ordered Mg<sub>0.5</sub>Zn<sub>0.5</sub>S<sub>0.25</sub>Te<sub>0.75</sub> (space group Pm), +0.8% biaxial strain in the (001) plane / DFT-PBEsol / longest Mg–X distance (X = first-shell neighbor) 2.760 Å / strain along the (001) plane normal -0.542 %